Computed values

1. pair of neutral N and Ti atoms in vacuum, lowest-energy electronic solution found, vs. two non-interacting atoms: scalar-relativistic CCSD(T) (remark: not checked against measurements) interatomic potential energy U(r) at r = 0.8 Å 62.38 eV, interatomic potential energy U(r) at r = 0.9 Å 32.82 eV, interatomic potential energy U(r) at r = 1 Å 16.43 eV, interatomic potential energy U(r) at r = 1.1 Å 7.014 eV, interatomic potential energy U(r) at r = 1.2 Å 1.416 eV, interatomic potential energy U(r) at r = 1.3 Å -1.900 eV
2. wurtzite Al$_{0.83}$Sc$_{0.17}$N alloyed with In at 16.7% of the cation sites, zero stress, one Al$_{32}$Sc$_{8}$In$_{8}$N$_{48}$ special quasirandom structure (SQS), single-domain: r2SCAN+rVV10 (remark: not checked against measurements) piezoelectric coefficient e$_{33}$ 1.71 C m⁻², piezoelectric coefficient e$_{31}$ -0.65 C m⁻², piezoelectric coefficient e$_{15}$ -0.34 C m⁻², thin-film piezoelectric stress constant e31,f (clamped) -1.37 C m⁻²